Computed values

HSE06-D3(BJ)//r²SCAN+rVV10 predicts that the etch step (*O)2SiF2 + H2O(g) → (*O)SiF2(OH) + *OH (H2O breaking the Si-O back bond) on α-quartz SiO2(0001) with 9.7 F per nm² (1.44 nm² cell) (remark: not checked against measurements) has an adsorption energy of the pre-reaction complex (negative if exothermic) of -0.28 eV and a product energy relative to the separated reactants of -0.11 eV.
HSE06-D3(BJ)//r²SCAN+rVV10 with a ωB97M-V cluster correction gives the etch step (*Si)(*SiH)2SiH + CF2(g) → (*SiH)2SiH-CF2-*Si (CF2 inserting into the Si-Si back bond) on H-terminated Si(110) (one H per surface Si atom) (periodic slab with a lateral area of 1.25 nm²) (remark: not checked against measurements) an adsorption energy of the pre-reaction complex (negative if exothermic) of -0.13 eV and a product energy relative to the separated reactants of -1.13 eV.